First-principles data

- LiMgPdSn-type TiFeCoSn: OFR2 density of states within about 0.2 eV of the Fermi level 0.569 states/eV per atom, mean Fermi velocity 2.603 10⁵ m/s, spin polarisation near the Fermi level 55.64 %, largest spin moment on one atom 1.009 μB
- LaPd2SbP [P4/nmm], (100) surface, 4.5 Å film: hybrid DFT (HSE06) density of states within about 0.2 eV of the Fermi level 0.377 states/eV per atom
- Au1 Co1 Sn4, (10$\bar{1}$0) slab, around 8 Å thick, {211} surface in the parent cubic setting, substitutional Sb on the outermost Sn sites: hybrid DFT (HSE06) (remark: doubtful: a label or description may not fit the structure that was computed) density of states within about 0.2 eV of the Fermi level 0.365 states/eV per atom
- Y4SnC2Bi [P-6m2], (11-20) surface, 9.0 Å film: hybrid DFT (HSE06) density of states within about 0.2 eV of the Fermi level 0.249 states/eV per atom
- Ni3 Zn2 Zr1(10$\bar{1}$0) [P$\bar{3}$m1], film 10.8 angstroms in thickness: DFT (PBEsol) density of states within about 0.2 eV of the Fermi level 0.648 states/eV per atom
- RhNi3 [P63/mmc], (0001) surface, 4.1 Å film: DFT (PBEsol) density of states within about 0.2 eV of the Fermi level 1.623 states/eV per atom, spin polarisation near the Fermi level -62.58 %, largest spin moment on one atom 0.914 μB
- Mo3 Ta2(0001) [R$\bar{3}$m], film 9.3 angstroms in thickness: r2SCAN+SOC density of states within about 0.2 eV of the Fermi level 1.000 states/eV per atom
- C4 Mo1 Ti4(001) [I4/m], film 8.6 angstroms in thickness: r2SCAN+SOC density of states within about 0.2 eV of the Fermi level 0.272 states/eV per atom
- N1 Sc2(11$\bar{2}$0) [P6$_3$mc], film 6.4 angstroms in thickness: DFT (r2SCAN) density of states within about 0.2 eV of the Fermi level 1.052 states/eV per atom
- C2 Mo1 Ti1 [R$\bar{3}$m]: N12-SX density of states within about 0.2 eV of the Fermi level 0.248 states/eV per atom, mean Fermi velocity 6.774 10⁵ m/s
- ordered Sr$_{1.5}$Ca$_{0.5}$Zn, (110) slab, thickness ≈ 8 Å: WC density of states within about 0.2 eV of the Fermi level 0.738 states/eV per atom
- Se5 Si1 Y5(100) [C2/m], film 6.1 angstroms in thickness: DFT (PBEsol) density of states within about 0.2 eV of the Fermi level 0.316 states/eV per atom
- Pt5 Sc1 Zn4 [P4/mmm]: r2SCAN+D3(BJ)+SOC density of states within about 0.2 eV of the Fermi level 0.294 states/eV per atom
- Pd3Sb2 [Ibam], (010) surface, 16.3 Å film: DFT (PBEsol) density of states within about 0.2 eV of the Fermi level 0.411 states/eV per atom
- B3 Nb2 [Cmcm]: optPBE-vdW density of states within about 0.2 eV of the Fermi level 0.287 states/eV per atom
- Au4 Ca1 Pd2(101) [I4/mmm], film 4.2 angstroms in thickness: hybrid DFT (HSE06) (remark: doubtful) density of states within about 0.2 eV of the Fermi level 0.270 states/eV per atom